Q: What does MACE-MPA-0 (machine-learned potential) give for Rb2Ag2HfSe4 (C222)?
A: The average volume per atom is 31.6 Å³ per atom.

Task: estimate the PET-MAD-S 1.6 (machine-learned potential) result for ScAg₅ (C2/m) (biaxially strained by +2% in the (010) plane, cell otherwise fixed).
Answer: strain energy 7.630 meV/atom and mean in-plane stress σ∥ (positive = tensile) 3.210 GPa

Q: What does r²SCAN0 give for Zn₂CdHg₂Se₂Te₃ (P1) (ordered, space group P1, 54% unlike pairs) (remark: doubtful: it includes the strain energy of another functional's geometry)?
A: The relative energy taking the Cm atomic ordering with 54% unlike-species pairs as zero is 0.063 meV/atom.

Task: estimate the OFR2 result for Nb2Ni3Si4 (P-3m1).
Answer: electronic DOS in a window of about ±0.2 eV centered on the Fermi energy 0.388 states/eV per atom